Q: What does WC give for the neutral lithium vacancy (site 3 of 5) in Li$_8$TeSe$_3$O$_{16}$ in P2, #3 (supercell of 28 atoms)?
A: The net spin magnetization integrated over the cell is 1 Bohr magnetons.